Crystal; Space group; System; Theory; Result
ordered Hf0.4Ti0.6N; Immm; -0.8% biaxial strain in the (001) plane; CHGNet 0.3.0 (machine-learned potential); volume 10 Å³ per atom
MnCdB4H16; Cmm2; -; hybrid DFT (HSE06); largest spin moment on one atom 3.962 μB
La2CdSnO6; P21/c; +3.6% shear strain between [100] and [010]; DFT-PBEsol; mean electron mass 0.60 electron masses
NiTi2; Fm-3m; -; optB86b-vdW; "density of states within about 0.2 eV of the Fermi level 1.823 states/eV per atom; mean Fermi velocity 1.923 10⁵ m/s"